1. Ga2SSb2Se4Te [Pm]: MACE-MPA-0 (machine-learned potential) (remark: doubtful: it includes the strain energy of another functional's geometry) mixing energy relative to SbGaSe2Te and SbGaSe2S in the Pm structure 22.72 meV/atom